compound	functional	remark	result
gas-phase reaction CH3CH2NHCH3 → CH3NHCH2 + CH3	r²SCAN+rVV10//PBE0-D3(BJ)	-	ΔH_rxn at 298 K 309.8 kJ mol⁻¹
the gas-phase reaction BMe3 + H2O → BMe2(OH) + CH4	r²SCAN-D4//PBE0-D3(BJ)	-	heat of reaction at 298 K (ΔH, negative if exothermic) -137.4 kJ mol⁻¹
silylation channel of the gas-phase HfI4 + SiH4 reaction leading to Hf(SiH3)I3 + HI	r²SCAN-D4//ωB97X-D3(BJ)	not checked against measurements	heat of reaction ΔH at 298 K 188.3 kJ mol⁻¹
abstraction SiHCl3(g) + SiCl3(g) → SiHCl2(g) + SiCl4(g)	ωB97M-V//ωB97X-D3(BJ)	-	heat of reaction ΔH at 298 K 4.3 kJ mol⁻¹; ΔG_rxn (100 °C, 1 bar) 6.6 kJ mol⁻¹; ΔG_rxn (200 °C, 1 bar) 7.2 kJ mol⁻¹; ΔG_rxn (300 °C, 1 bar) 7.8 kJ mol⁻¹; ΔG_rxn (400 °C, 1 bar) 8.3 kJ mol⁻¹
gas-phase abstraction Al(CH3CH(CH3)O)(CH3)2 + OH → Al(CH3CH(CH2)O)(CH3)2 + H2O	CCSD(T)//ωB97X-D3(BJ)	-	heat of reaction ΔH at 298 K -64.7 kJ mol⁻¹
the gas-phase reaction Si(OiPr)4 + HF → SiF(OiPr)3 + iPrOH	r²SCAN-D4//PBE0-D3(BJ)	not checked against measurements	heat of reaction at 298 K (ΔH, negative if exothermic) -34.9 kJ mol⁻¹
gas-phase reaction AlH2Et → AlH + C2H6	ωB97M(2)//PBE0-D3(BJ)	not checked against measurements	heat of reaction at 298 K (ΔH, negative if exothermic) 98.8 kJ mol⁻¹
gas-phase reaction ZnMe2 + NH3 → ZnMe(NH2) + CH4	CCSD(T)//PBE0-D3(BJ)	not checked against measurements	heat of reaction at 298 K (ΔH, negative if exothermic) -37.1 kJ mol⁻¹
gas-phase reaction Al(C2H5)2Br → Al(C2H5)2 + Br	ωB97M-V//PBE0-D3(BJ)	not checked against measurements	ΔH_rxn at 298 K 445.5 kJ mol⁻¹
gas-phase reaction BCl2(NiPr2) → BHCl2 + iPrN=CMe2	ωB97M-V//PBE0-D3(BJ) in PySCF	not checked against measurements	heat of reaction at 298 K (ΔH, negative if exothermic) 194.9 kJ mol⁻¹
gas-phase reaction CH3CH2NHCH3 → CH3CH2NH + CH3	CCSD(T)//PBE0-D3(BJ)	not checked against measurements	ΔH_rxn at 298 K 336.5 kJ mol⁻¹
gas-phase reaction Ru(CH2CHCHCH2)(CO)3 → Ru(CH2CHCHCH2)(CO)2 + CO	ωB97M(2)//PBE0-D3(BJ)	the same calculation in ωB97M-V missed its lab check	ΔH_rxn at 298 K 174.8 kJ mol⁻¹